Computed values

Within r2SCAN, the (001) surface of Sn1 Sr1 in Cmcm (Sn1 Sr1-terminated, with Sn1 Sr1 beneath) is found to have an outward relaxation of surface Sr atoms relative to the slab center of 0.21 Å and an outward relaxation of surface Sn atoms relative to the slab center of 0.16 Å. The Ge_Ga-V_Ga complex in beta-Ga₂O₃ was studied in HSE06 (remark: shallow levels aren't counted), where its lowest stable charge state q_min equals -2 e.